We ran r²SCAN+rVV10 on CsCrP2Se5S2 (space group C2) and found that its electrons per atom (filled shells, Cs 5p) is 6.0, its band centre from the valence band top (filled shells, Cs 5p) is -7.79 eV, its electrons per atom (filled shells, Cr 3d) is 4.7, its band centre from the valence band top (filled shells, Cr 3d) is -1.82 eV, its electrons per atom (filled shells, P 3p) is 2.9 and its electrons per atom (filled shells, Se 4p) is 4.4.
When triclinic K5Tl(CO3)Se3 (space group P-1) is calculated with r2SCAN meta-GGA, the electron effective mass is 0.78 m_e.
We ran r²SCAN + spin-orbit coupling on orthorhombic SrCa2SnH2 (strontium calcium tin hydride) (space group Cmcm) and found that its valence spin splitting is 0.00 meV, its valence spin splitting coefficient α is 0.00 eV Å, its conduction spin splitting is 0.00 meV and its conduction spin splitting coefficient α is 0.00 eV Å.
We ran HSE06 hybrid DFT on trigonal Rb2KAt3 (space group P-3m1) and found that its calculated band gap is 3.94 eV.
We ran r²SCAN+U on triclinic Li2Fe(CO3)(PO4) (space group P-1) and found that its formation energy is -2.15 eV/atom.
We ran r²SCAN+U on triclinic Ba2NdMoO6 (barium neodymium molybdenum oxide) (space group P-1) and found that its electron mass (at 39° from the normal to the bc plane) is 0.63 m_e, its electron mass (at 24° from the normal to the ab plane) is 0.65 m_e and its electron mass (at 44° from b) is 41 m_e.
We ran r²SCAN+rVV10 on triclinic C14H18CuMo4N10O13 (space group P-1) and found that its elastic constant (C45) is 4.1 GPa, its elastic constant (C46) is 1.7 GPa and its elastic constant (C56) is -0.9 GPa.
When orthorhombic WFePt2 intermetallic (space group Pmmm) is calculated with r2SCAN meta-GGA, the mean Bader charge (W) is 0.97 e, the mean Bader charge (Fe) is 0.65 e and the mean Bader charge (Pt) is -0.81 e.
When Na2PdNpO6 (space group R-3) is calculated with r2SCAN meta-GGA, the mean Bader charge (Na) is 0.89 e, the mean Bader charge (Pd) is 1.58 e, the mean Bader charge (Np) is 2.78 e and the mean Bader charge (O) is -1.02 e.
We ran r²SCAN+rVV10 on orthorhombic Sr2InBi2 intermetallic (space group Cmc2_1) and found that its permittivity at 633 nm (ε1) is 15 and its permittivity at 633 nm (ε2) is 15.
When tetragonal SnGeSe4 (space group P-42c) is calculated with r²SCAN+rVV10 shifted to the HSE06 gap, the calculated onset above band gap is 0.28 eV, the onset of direct absorption at 10 per μm is 2.82 eV, the direct absorption at 589 nm is 3.7 per μm and the efficiency of an ideal solar cell 0.5 μm thick by direct absorption is 26.5 %.
We ran r2SCAN meta-GGA on HfMn2Si2 (space group I4/mmm) and found that its formation energy is -0.56 eV/atom.